tetragonal S4ScY4 (space group I4/m), Sc-site In (InSc), 1 in every 4 substituted; r²SCAN; density of states within about 0.4 eV of the Fermi energy 0.503 states/eV per atom
Ti5MnRh4 (space group P4/mmm), (101) surface, 8.7 Å film; GGA-PBEsol; net magnetic moment μ 0.1 μB per atom
NbNiGe (space group Pnma), (010) surface, 3.7 Å film; r²SCAN; calculated band gap 0.0 eV
CoPtSn8 (space group C222); N12; density of states within about 0.4 eV of the Fermi energy 0.446 states/eV per atom